{"compound": "freestanding (101)-oriented HfO2 thin film 8 cation layers thick, cut from the ferroelectric orthorhombic Pca2_1 phase", "system": "polar along c, each face carrying 5 H2O per 36 Å² surface cell", "method": "PBEsol on r2SCAN+rVV10 geometries", "remark": "the same calculation in r2SCAN+rVV10 missed its lab check; includes the effect of the field from its faces' net charge; it may have no barrier to the lower form; only metastable", "energy change from the bare film (per H2O taken up, negative if favorable) [eV]": -1.200}
{"compound": "the reaction Ni(Me-amd)2* → Ni(Me-amd)* + Me-amd* on Al/Ni-terminated NiAl(110)", "system": "Me-amd: N,N'-dimethylacetamidinate", "method": "rev-vdW-DF2", "remark": "this method missed its lab check; the saddle has no imaginary mode on a rigid slab", "activation barrier from the adsorbed reactant [eV]": 0.42, "energy of the transition state relative to the gas-phase reactant [eV]": -2.91}
{"compound": "cubic NiSi2", "space_group": "Fm-3m, No. 225", "system": "chemical (antisite) disorder, degree of long-range order η = 0.89, 1 for perfect order, 0 for a random alloy", "method": "LDA on PBEsol geometries", "density of states at the Fermi level [states/(eV atom)]": 0.27, "energy above the perfect crystal [eV/atom]": 0.053}
{"compound": "amorphous InGaZnO4 (cooled at 3 K/ps)", "system": "H atom (neighbours Ga at 1.66 Å (which has 3 O), In at 2.04 Å (4 O); nearest O at 2.69 and 2.80 Å) at an O vacancy holding two H (charge +2; as one H on metal and a hydroxyl; the missing O was bonded to 1 In, 1 Ga and 1 Zn; nearest metals In at 2.0 Å, Ga at 2.0 Å, Zn at 2.5 Å, Zn at 2.9 Å and Ga at 2.9 Å)", "method": "LAK on r2SCAN geometries", "remark": "such values missed their lab check, which had only other elements; a learned potential made the glass", "quadrupole coupling C_Q of ²H [MHz]": 0.081, "field-gradient asymmetry η": 0.04}
{"compound": "(100) surface of β-ZrF4 with one ZrF4 unit added", "system": "reaction Zr* + 4 F* + 2 HCl(g) → ZrF2Cl2(g) + 2 HF(g) at the added Zr atom (originally bonded to 6 F), 1.54 nm² supercell", "method": "ωB97M-V//r2SCAN+rVV10", "remark": "r2SCAN+rVV10 missed its lab check on which materials etch", "overall reaction energy per atom removed [eV]": 2.48}
{"compound": "Al2O3", "system": "recoiling Al atom, corundum structure, bonded to 6 O, 190-atom cell at 0 K, kicked along [1 -0.81 -0.19 -0.49], 39° from pointing at a bonded neighbour, on a line that passes 0.7 Å from the Al atom 3.1 Å ahead, one trajectory after a recoil of 56.3 eV", "method": "r2SCAN molecular dynamics", "time of the highest potential energy [fs]": 66.6, "distance of the struck atom from its site (at the highest potential energy) [Å]": 3.41, "closest Al-Al approach in the cell [Å]": 1.57, "closest Al-O approach in the cell [Å]": 1.31, "closest O-O approach in the cell [Å]": 1.87}
{"compound": "tetragonal (P42/nmc) ZrO2 with Ce on 6.25% of the cation sites", "system": "clamped to the polar phase's (001) plane at -2% biaxial strain, in its own lowest orientation, one quasi-random Zr30Ce2O64 cell", "method": "r2SCAN+rVV10", "mean Born effective charge of Ce [e]": 5.42, "mean Born effective charge of Zr [e]": 5.50, "mean Born effective charge of O [e]": -2.75}
{"compound": "bcc Ta", "system": "diffusion of the Au_Ta-V_Ta complex, path: the lowest for long-range travel", "method": "r2SCAN meta-GGA", "migration barrier [eV]": 1.42}